## alpha-molybdenum ditelluride, magnesium replacing molybdenum
r2SCAN+rVV10 with HSE06 band edges results
remark: such peaks were too low in GaN
emission peak if radiative (electron capture at charge 0): 0.73 eV

## cubic ordered Mg0.125Zn0.875Se in F-43m, cubic, platinum at an interstitial site, atomically ordered alloy
r2SCAN with HSE06 band edges results
remark: a lower state may be missing; such peaks were too low in GaN
emission peak if radiative (electron capture at charge +1): 1.57 eV

## cubic ordered Ga0.875Al0.125As in F-43m, cubic, boron at an interstitial site, atomically ordered alloy
r2SCAN with HSE06 band edges results
remark: a lower state may be missing; such peaks were too low in GaN
emission peak if radiative (hole capture at charge -1): 0.77 eV

## cubic ordered In0.25Al0.75As in P-43m, cubic, vanadium replacing indium, atomically ordered alloy
r2SCAN with HSE06 band edges results
remark: such peaks were too low in GaN; this method missed its lab check on levels
emission peak if radiative (hole capture at charge -1): 1.54 eV

## monoclinic ordered In0.125Al0.875N in Cm, monoclinic, platinum replacing aluminum, ordered compound, not a random alloy, Wyckoff site 2a, 4 × N at d_avg = 1.91 Å
r2SCAN with HSE06 band edges results
remark: such peaks were too low in GaN
emission peak if radiative (hole capture at charge -1): 2.11 eV

## orthorhombic ordered Mg0.5Zn0.5O in Pmc21, orthorhombic, bismuth replacing zinc, atomically ordered alloy
r2SCAN with HSE06 band edges results
remark: an unsure finite-size correction; such peaks were too low in GaN
emission peak if radiative (electron capture at charge +2): 2.39 eV

## Ga3AlP4 in P-43m, Ta on Ga's site, an ordered alloy
r2SCAN with HSE06 band edges results
remark: such peaks were too low in GaN
emission peak if radiative (electron capture at charge +1): 1.16 eV

## MgZn3Se4 in P-43m, Co on Zn's site, an ordered alloy
r2SCAN with HSE06 band edges results
remark: such peaks were too low in GaN; this method missed its lab check on levels
emission peak if radiative (hole capture at charge -1): 2.24 eV

## GaAlSb2 in P-4m2, Mo on Al's site, an ordered alloy
r2SCAN+rVV10 with HSE06 band edges results
remark: such peaks were too low in GaN
emission peak if radiative (hole capture at charge 0): 0.50 eV

## wurtzite beryllium oxide, lead replacing beryllium
r2SCAN with HSE06 band edges results
remark: such peaks were too low in GaN
emission peak if radiative (electron capture at charge +1): 4.65 eV

## cubic ordered Mg0.75Cd0.25Te in P-43m, cubic, nickel replacing cadmium, atomically ordered alloy
r2SCAN+rVV10 with HSE06 band edges results
remark: such peaks were too low in GaN; this method missed its lab check on levels
emission peak if radiative (hole capture at charge -1): 1.64 eV